| compound | space group | system | method | remark | energy of formation [eV] |
|---|---|---|---|---|---|
| Y3PdNiCuAl3 | P3 | neutral Y-on-Al antisite, 27-atom cell, from the pure elements | PET-OMat-S (machine-learned potential) | - | 1.3 |
| C5CrHfTi3 | R3m | neutral hafnium monovacancy (VHf), 40-site supercell, all Δμ = 0 relative to the elemental phases | rev-vdW-DF2 | doubtful: it includes the strain energy of another functional's geometry | 8.3 |